Computed values

At the DFT (r2SCAN) level, ordered Fe3Ge0.5Si0.5 (space group P4/mmm) shows a stiffness coefficient c11 of 224 GPa, a stiffness coefficient c12 of 142 GPa, a stiffness coefficient c13 of 145 GPa, a stiffness coefficient c33 of 220 GPa, a stiffness coefficient c44 of 120 GPa and a stiffness coefficient c66 of 119 GPa.
According to r2SCAN+rVV10, AuGaSe2 (space group P42/m) has a stiffness coefficient c11 of 20.8 GPa, a stiffness coefficient c12 of 9.3 GPa, a stiffness coefficient c13 of 9.1 GPa, a stiffness coefficient c33 of 61.3 GPa, a stiffness coefficient c44 of 5.8 GPa and a stiffness coefficient c66 of 8.8 GPa.